{"compound": "triclinic Cu₄In₂Al₂S₆TeSe", "space_group": "P1", "system": "external pressure of 1 GPa", "method": "r2SCAN", "electron band mass [m_0]": 0.18}
{"compound": "cinnabar (HgS)", "measured": "HgS (β, F-43m): electron mass 0.028 m_e", "method": "vdW-DF", "electron band mass [m_0]": 0.44}
{"compound": "trigonal Mg₂Al₂S₃Te₂", "space_group": "P3̄m1", "method": "rev-vdW-DF2", "electron band mass [m_0]": 0.34}
{"compound": "wurtzite MgTe", "system": "+1.8% [11̄00]/[112̄0] shear strain", "method": "TASK", "remark": "doubtful", "electron band mass [m_0]": 0.23}
{"compound": "triclinic PdPtSe₂O₆", "space_group": "P1̄", "system": "uniaxial [001] strain of -2%", "method": "rSCAN", "electron band mass [m_0]": 1.54}
{"compound": "calcite-type InBO₃", "system": "uniaxial [11̄00] strain of +2%", "method": "LDA", "electron band mass [m_0]": 0.44}
{"compound": "tetragonal CdSiP₂", "space_group": "I4̄2d", "system": "+1.5% (001) biaxial strain", "method": "HSE06", "electron band mass [m_0]": 0.34}
{"compound": "tetragonal ordered BeS₀.₅Se₀.₅", "space_group": "I4̄2d", "system": "-2% (100) biaxial strain", "method": "GLLB-SC", "remark": "doubtful", "electron band mass [m_0]": 0.36}
{"compound": "monoclinic MgBe₃Ge₄P₈", "space_group": "C2", "system": "-2.25% biaxial strain in (001), no Poisson relaxation", "method": "HSE06", "remark": "doubtful", "electron band mass [m_0]": 0.33}
{"compound": "hexagonal La₂S₂HF", "space_group": "P6̄m2", "system": "at the lattice parameters of La₂Se₂HF", "method": "PBEsol", "electron band mass [m_0]": 0.50}
{"compound": "monoclinic C₁₈H₁₀Cl₂O₂Se₂", "space_group": "P2₁/c", "method": "LDA", "electron band mass [m_0]": 2.00}
{"compound": "orthorhombic InS", "space_group": "Pnnm", "system": "+3% [010]/[001] shear strain", "measured": "unstrained InS (orthorhombic, Pnnm): electron mass 0.4 m_e", "method": "r2SCAN", "electron band mass [m_0]": 0.37}
{"compound": "Mg3Cd2HgTe6", "space_group": "Cm", "system": "+1.5% uniaxial strain along [100]", "method": "vdW-DF2", "electron band mass [m_0]": 0.09}
{"compound": "tetragonal Zr₂N₂O", "space_group": "I4/mmm", "method": "GLLB-SC", "remark": "doubtful", "electron band mass [m_0]": 0.42}
{"compound": "orthorhombic ScOBr", "space_group": "Pmmn", "method": "r2SCAN+rVV10+SOC", "remark": "doubtful", "electron band mass [m_0]": 1.61}
{"compound": "trigonal ScBiGa₂O₆", "space_group": "P3̄", "method": "mBEEF", "electron band mass [m_0]": 0.99}
{"compound": "rhombohedral ordered Sn₀.₁₂₅Si₀.₈₇₅C", "space_group": "R3m", "method": "GFN1-xTB (tight binding)", "electron band mass [m_0]": 0.78}
{"compound": "K2LaYO4", "space_group": "P2/m", "method": "PBEsol", "remark": "doubtful", "electron band mass [m_0]": 0.75}
{"compound": "rhombohedral CaSnC₂O₆", "space_group": "R3̄", "system": "+3% (0001) biaxial strain", "method": "SCAN", "remark": "doubtful", "electron band mass [m_0]": 1.60}
{"compound": "tetragonal BaCu₂O₂", "space_group": "I4₁/amd", "system": "uniaxial [100] strain of -1%", "method": "optB88-vdW", "electron band mass [m_0]": 0.32}
{"compound": "orthorhombic NaZn₂AlSe₄", "space_group": "Ama2", "method": "N12", "electron band mass [m_0]": 0.14}
{"compound": "tetragonal ZrSiSe₄", "space_group": "I4₁/amd", "method": "TASK", "electron band mass [m_0]": 0.31}
{"compound": "tetragonal CS₂", "space_group": "P4₂/mnm", "method": "optB88-vdW", "remark": "doubtful", "electron band mass [m_0]": 1.13}
{"compound": "triclinic PtS₂Cl₆", "space_group": "P1̄", "system": "external pressure of 2 GPa", "method": "rev-vdW-DF2", "electron band mass [m_0]": 0.63}
{"compound": "tetragonal Sr₂CrTaO₆", "space_group": "P4/mcc", "method": "PBEsol", "remark": "not the ground state; doubtful: the gap is so narrow that the bands may be inverted", "electron band mass [m_0]": 0.58}
{"compound": "C4HN5", "space_group": "P21/c", "method": "optPBE-vdW", "electron band mass [m_0]": 2.64}
{"compound": "SiCl3", "space_group": "R-3", "method": "vdW-DF2", "electron band mass [m_0]": 1.37}
{"compound": "La3Y2GaO9", "space_group": "P3m1", "method": "PBEsol", "electron band mass [m_0]": 0.87}
{"compound": "monoclinic C₁₀H₈N₆", "space_group": "P2₁", "system": "external pressure of 1 GPa", "method": "LDA", "remark": "doubtful", "electron band mass [m_0]": 4.34}
{"compound": "tetragonal Rb₂CdGeSe₄", "space_group": "I4̄", "method": "r2SCAN", "electron band mass [m_0]": 0.33}
{"compound": "InGaSTe", "space_group": "Ima2", "system": "at 4.5 GPa", "method": "HISS+SOC", "electron band mass [m_0]": 0.42}
{"compound": "orthorhombic Ag₂HgSiSe₄", "space_group": "Pmn2₁", "method": "r2SCAN", "electron band mass [m_0]": 0.09}